Simulation summary

When Ca₃Al₃Ge₂NbO₁₄ [P321, no. 150] (constrained to the Ca₃Al₃Si₂NbO₁₄ lattice) is calculated with r2SCAN meta-GGA (remark: doubtful), the mh* (harmonic average over directions) is 2.568 mₑ.
We ran B1WC on K2NaSbO4 [I-4] and found that its volume per atom is 18.3 Å^3/atom.